DFT results

rhombohedral Ba2NiIr (#160) was studied in r²SCAN (remark: the magnetic order is undecided), where its total magnetic moment per atom equals 0.16 μ_B/atom.